First-principles data

When CsKNa10As4 [C2/m] is calculated with PBEsol+D3(BJ) (remark: doubtful: it includes the strain energy of another functional's geometry), the energy of mixing from CsNa5As2 and KNa5As2 in the Immm structure is 3.004 meV/atom.